Computed values

When a polar Pca2_1 ZrO2(001) slab between the (110) faces of two tungsten electrodes shorted together (8 cation planes thick, bcc W strained to fit the film, abrupt single-domain model, polarization counted from cubic fluorite, with 1/2 O removed for each outermost cation at its top interface) is calculated with TASK on r²SCAN+rVV10 geometries (remark: not checked against measurements), the shift in the average of the top and bottom electron barriers on switching the polarization from down to up is -0.23 eV.